Simulation summary

Task: estimate the r2SCAN-D4//ωB97X-D3(BJ) result for the product complex for the gas-phase ligand-exchange reaction InCl3 + Ga(CH3)3 → In(CH3)Cl2 + Ga(CH3)2Cl (singlet) (remark: not checked against measurements).
Answer: H_rel (298 K, separated reactants as zero) -171.3 kJ mol⁻¹

Task: estimate the ωB97M-V//ωB97X-D3(BJ) result for the product complex of the gas-phase protolysis Mo(N(CH3)2)4 + N2H4 → Mo(N(CH3)2)3(NH2NH) + HN(CH3)2 (singlet) (remark: not checked against measurements).
Answer: H_rel (298 K, separated reactants as zero) -45.0 kJ mol⁻¹

Task: estimate the ωB97M-V//ωB97X-D3(BJ) result for the reactant complex of the gas-phase protolysis Ir(NH2)F5 + NH3 → Ir(NH2)2F4 + HF (quartet) (remark: not checked against measurements; strong spin-orbit coupling is left out).
Answer: H_rel (298 K, separated reactants as zero) -51.4 kJ mol⁻¹

Q: What does PW6B95-D3(BJ)//ωB97X-D3(BJ) give for the reactant complex of the gas-phase insertion MoI4 + SiCl2 → Mo(SiCl2I)I3 (triplet) (remark: not checked against measurements)?
A: The H_rel (298 K, separated reactants as zero) is -41.8 kJ mol⁻¹.

Task: estimate the r2SCAN-D4//ωB97X-D3(BJ) result for the reactant adduct in the vapor-phase protolysis step IrF6 + H2O2 → Ir(OOH)F5 + HF (quartet) (remark: not checked against measurements; strong spin-orbit coupling is left out).
Answer: H_rel (298 K, separated reactants as zero) -67.7 kJ mol⁻¹

Task: estimate the PW6B95-D3(BJ)//ωB97X-D3(BJ) result for the product complex for the gas-phase abstraction reaction MoF5 + SiCl3 → MoF4 + SiCl3F (triplet) (remark: not checked against measurements).
Answer: H_rel (298 K, separated reactants as zero) -282.3 kJ mol⁻¹

Task: estimate the r2SCAN-D4//ωB97X-D3(BJ) result for the product complex of the gas-phase protolysis RhCp(CO)2 + CH3CH2OH → Rh(CH3CH2O)(CO)2 + CpH (singlet) (remark: not checked against measurements).
Answer: H_rel (298 K, separated reactants as zero) 56.1 kJ mol⁻¹

Task: estimate the PW6B95-D3(BJ)//ωB97X-D3(BJ) result for the gas-phase ReCl5···BH3 adduct formed prior to ligand exchange to ReHCl4 and BH2Cl (triplet) (remark: not checked against measurements; strong spin-orbit coupling is left out).
Answer: H_rel (298 K, separated reactants as zero) -28.8 kJ mol⁻¹

Task: estimate the ωB97M-V//ωB97X-D3(BJ) result for the product complex of the gas-phase ligand exchange HfI4 + GeH4 → HfHI3 + GeH3I (singlet) (remark: not checked against measurements).
Answer: H_rel (298 K, separated reactants as zero) 82.0 kJ mol⁻¹

Q: What does ωB97M-V//ωB97X-D3(BJ) give for the reactant complex of the gas-phase protolysis Hf(N(CH3)2)4 + (CH3)3CNH2 → Hf((CH3)3CNH)(N(CH3)2)3 + HN(CH3)2 (singlet) (remark: not checked against measurements)?
A: The H_rel (298 K, separated reactants as zero) is -58.5 kJ mol⁻¹.

Q: What does PW6B95-D3(BJ)//ωB97X-D3(BJ) give for the TaI5·(CH3)3CNH2 adduct preceding gas-phase protolysis to Ta((CH3)3CNH)I4 and HI (singlet) (remark: not checked against measurements)?
A: The H_rel (298 K, separated reactants as zero) is -112.0 kJ mol⁻¹.

Task: estimate the PW6B95-D3(BJ)//ωB97X-D3(BJ) result for the product complex for the gas-phase ligand-exchange reaction SnHCl3 + AlH3 → SnH2Cl2 + AlH2Cl (singlet) (remark: not checked against measurements).
Answer: H_rel (298 K, separated reactants as zero) -147.1 kJ mol⁻¹

Q: What does r2SCAN-D4//ωB97X-D3(BJ) give for the gas-phase PtF6···Ga(CH3)3 adduct formed prior to ligand exchange to Pt(CH3)F5 and Ga(CH3)2F (triplet) (remark: not checked against measurements; strong spin-orbit coupling is left out)?
A: The H_rel (298 K, separated reactants as zero) is -264.7 kJ mol⁻¹.

Q: What does PBE0-D3(BJ)//ωB97X-D3(BJ) give for the reactant complex of the gas-phase protolysis WO2Cl2 + CH3CH(CH3)OH → WO2(CH3CH(CH3)O)Cl + HCl (singlet) (remark: not checked against measurements)?
A: The H_rel (298 K, separated reactants as zero) is -55.0 kJ mol⁻¹.

Task: estimate the r2SCAN-D4//ωB97X-D3(BJ) result for the reactant complex of the gas-phase protolysis W(CH3O)3Cl2 + CH3OH → W(CH3O)4Cl + HCl (doublet) (remark: not checked against measurements; strong spin-orbit coupling is left out).
Answer: H_rel (298 K, separated reactants as zero) -84.7 kJ mol⁻¹

Task: estimate the PW6B95-D3(BJ)//ωB97X-D3(BJ) result for the product complex of the gas-phase protolysis Rh(EtCp)(cod) + N2H4 → Rh(NH2NH)(cod) + EtCpH (singlet; EtCpH: 1-ethylcyclopentadiene, cod: 1,5-cyclooctadiene) (remark: not checked against measurements).
Answer: H_rel (298 K, separated reactants as zero) 102.6 kJ mol⁻¹

Task: estimate the PBE0-D3(BJ)//ωB97X-D3(BJ) result for the reactant complex of the gas-phase protolysis BBr(OH)2 + H2O → B(OH)3 + HBr (singlet) (remark: not checked against measurements).
Answer: H_rel (298 K, separated reactants as zero) -31.6 kJ mol⁻¹

Q: What does PBE0-D3(BJ)//ωB97X-D3(BJ) give for the gas-phase InF3···SiCl(CH3)3 adduct formed prior to ligand exchange to InClF2 and SiF(CH3)3 (singlet) (remark: not checked against measurements)?
A: The H_rel (298 K, separated reactants as zero) is -80.7 kJ mol⁻¹.

Q: What does r2SCAN-D4//ωB97X-D3(BJ) give for the gas-phase MoH(O)2Cl···AlH3 adduct formed prior to ligand exchange to MoH2(O)2 and AlH2Cl (singlet) (remark: not checked against measurements)?
A: The H_rel (298 K, separated reactants as zero) is -106.6 kJ mol⁻¹.

Q: What does ωB97M-V//ωB97X-D3(BJ) give for the reactant complex of the gas-phase reaction Ru(cyclo[CHCHCHCHN])(EtCp) + Si(O)(OSiH3)3 → Ru(cyclo[C(CHCH3)CHCHCHCH])(cyclo[CHCHCHCHN]) + Si(OH)(OSiH3)3 (doublet; second reactant: a molecular model of a non-bridging oxygen, which is an Si-O radical; surface modeled: silica) (remark: not checked against measurements)?
A: The H_rel (298 K, separated reactants as zero) is -121.6 kJ mol⁻¹.

Task: estimate the PW6B95-D3(BJ)//ωB97X-D3(BJ) result for the reactant-side complex (gas-phase insertion, Ta(CH3)3Cl2 + SiCl2 → Ta(SiCl3)(CH3)3Cl) (singlet) (remark: not checked against measurements).
Answer: H_rel (298 K, separated reactants as zero) -20.6 kJ mol⁻¹

Q: What does PW6B95-D3(BJ)//ωB97X-D3(BJ) give for the reactant complex of the gas-phase ligand exchange Pt(CH3)2(cod) + AlI3 → Pt(CH3)(cod)I + Al(CH3)I2 (singlet; cod: 1,5-cyclooctadiene) (remark: not checked against measurements)?
A: The H_rel (298 K, separated reactants as zero) is -103.8 kJ mol⁻¹.

Task: estimate the r2SCAN-D4//ωB97X-D3(BJ) result for the TaCl5·CH3C(O)OH adduct preceding gas-phase protolysis to Ta(CH3C(O)O)Cl4 and HCl (singlet) (remark: not checked against measurements).
Answer: H_rel (298 K, separated reactants as zero) -99.6 kJ mol⁻¹

Q: What does PBE0-D3(BJ)//ωB97X-D3(BJ) give for the RC for the gas-phase protolysis ZnCl2 + CH3CH(CH3)OH → Zn(CH3CH(CH3)O)Cl + HCl (singlet) (remark: not checked against measurements)?
A: The H_rel (298 K, separated reactants as zero) is -77.3 kJ mol⁻¹.